According to PET-MAD (a learned potential), a (20-23) grain boundary in Ru with vacancies at both the loose site and the tight site has a segregation energy per defect of -2.02 eV, a boundary energy of 1.79 J/m² and an excess volume of 0.280 Å.
According to r2SCAN (on a learned potential's structure, coarse mesh), a Σ17(530) grain boundary in Cu with S for its roomy atom has a segregation energy per defect of -0.819 eV and a boundary energy of 0.586 J/m².